Formula  Symmetry  System  Theory  Result
N$_{12}$P$_{6}$TeZn$_{4}$  I$\bar{4}$3m  at 300 K  r²SCAN  frequency below which heat is carried (50%) 54 cm-1; frequency below which heat is carried (90%) 234 cm-1
CaMoN$_{3}$  C2/m  at 600 K  r²SCAN  frequency below which heat is carried (50%) 82 cm-1; frequency below which heat is carried (90%) 327 cm-1
GdCu3Fe4O12  Im-3  at 300 K  r2SCAN+U  frequency below which heat is carried (50%) 60 cm-1; frequency below which heat is carried (90%) 242 cm-1
SiO2  I-42d  at 300 K  r²SCAN  frequency below which heat is carried (50%) 115 cm-1; frequency below which heat is carried (90%) 310 cm-1
SrB$_{12}$H$_{12}$ (strontium closo-dodecaborate)  P31c  at 600 K  r²SCAN  frequency below which heat is carried (90%) 80 cm-1
H$_{4}$Mg$_{3}$O$_{9}$Si$_{2}$  P31m  at 300 K  r2SCAN+rVV10  frequency below which heat is carried (50%) 105 cm-1
CaH$_{4}$C$_{4}$O$_{6}$ (anhydrous calcium tartrate)  C222$_{1}$  at 300 K  r²SCAN  frequency below which heat is carried (90%) 187 cm-1
Al$_{7}$O$_{16}$Sr$_{6}$  I$\bar{4}$3d  at 300 K  r²SCAN  frequency below which heat is carried (50%) 40 cm-1; frequency below which heat is carried (90%) 73 cm-1
defect wurtzite C$_{2}$HN$_{3}$  -  at 600 K  r²SCAN  frequency below which heat is carried (50%) 212 cm-1; frequency below which heat is carried (90%) 509 cm-1
BaNi(SO4)2  C2/m  at a temperature of 300 K  r2SCAN+U  frequency below which heat is carried (50%) 66 cm-1; frequency below which heat is carried (90%) 223 cm-1
Fe2SiO4  R-3  at 300 K  r2SCAN+U  frequency below which heat is carried (50%) 100 cm-1; frequency below which heat is carried (90%) 256 cm-1
skutterudite iridium triphosphide  -  at 600 K  r²SCAN  frequency below which heat is carried (50%) 60 cm-1; frequency below which heat is carried (90%) 139 cm-1
MoO$_{5}$S  P$\bar{1}$  at 300 K  r2SCAN+U  frequency below which heat is carried (90%) 155 cm-1
Ca3Rh2Ge3O12  Ia-3d  at 600 K  r²SCAN  frequency below which heat is carried (50%) 59 cm-1; frequency below which heat is carried (90%) 163 cm-1
CrCsP$_{2}$S$_{7}$  C2  at 300 K  r²SCAN  frequency below which heat is carried (50%) 59 cm-1; frequency below which heat is carried (90%) 252 cm-1
CrCu$_{6}$O$_{8}$  Pm$\bar{3}$  at 300 K  r2SCAN+U  frequency below which heat is carried (50%) 64 cm-1; frequency below which heat is carried (90%) 163 cm-1